Simulation summary

Li2GeO3 (Cmc21)
functional: DFT-LDA
total magnetic moment per atom: 0.0 Bohr magnetons per atom

MgFe2F7 (P1)
functional: r2SCAN+U
remark: the magnetic order is undecided
total magnetic moment per atom: 0.5 Bohr magnetons per atom

Sb6O13 (Imm2)
functional: DFT (PBEsol)
total magnetic moment per atom: 0.0 Bohr magnetons per atom

Ba3Fe2O6 (Imm2)
functional: r2SCAN+U
total magnetic moment per atom: 0.0 Bohr magnetons per atom

ZrTaN3 (Pnma)
functional: DFT (r2SCAN)
total magnetic moment per atom: 0.0 Bohr magnetons per atom

MgFe2O4 (Imma)
functional: DFT (r2SCAN)
total magnetic moment per atom: 0.0 Bohr magnetons per atom
lab value: MgFe2O4 (spinel, Fd-3m): saturation moment per atom = 0.157 μB (extrapolated to 0 K)

tetragonal BiOI (P4/nmm)
functional: HSE06+D3
total magnetic moment per atom: 0.0 Bohr magnetons per atom

MnTeO4 (I-4)
functional: r2SCAN+U
total magnetic moment per atom: 0.0 Bohr magnetons per atom

KFeBO4 (P21/c)
functional: r2SCAN+U
total magnetic moment per atom: 0.0 Bohr magnetons per atom

sulvanite Cu3NbTe4
functional: r2SCAN+D4
total magnetic moment per atom: 0.0 Bohr magnetons per atom

Ca2CoO2Br2 (I4/mmm)
functional: r2SCAN+U+rVV10
total magnetic moment per atom: 0.0 Bohr magnetons per atom

Hf3GeO8 (Pca21)
functional: hybrid DFT (HSE06)
total magnetic moment per atom: 0.0 Bohr magnetons per atom